Calculations on the antimony–vacancy pair in diamond cubic silicon in Fd-3m (global-minimum configuration found for each charge state) with DFT-HSE06 (remark: the spin is unsure; a charge isn't stable at this strain) yield an ε(0/-1) − E_VBM at -2% (001) biaxial strain, lowest-energy orientation of 0.938 eV and an ε(0/-1) − E_VBM at +2% (001) biaxial strain, lowest-energy orientation of 0.804 eV.